We ran r²SCAN on Nb6Cr (space group C2/m) (+1% uniaxial strain along [100], other dimensions held) and found that its average nearest-neighbor distance ⟨dNN⟩ is 2.739 Å, its shortest Nb–neighbor distance in the first coordination shell is 2.703 Å and its longest Nb–neighbour distance in the first coordination sphere is 3.386 Å.
We ran r²SCAN on LaYCuZn (space group P4mm) (on the lattice of LaYAuZn) and found that its average nearest-neighbor distance ⟨dNN⟩ is 3.099 Å and its ⟨dNN⟩ (Cu site, 13-fold coordination) is 3.313 Å.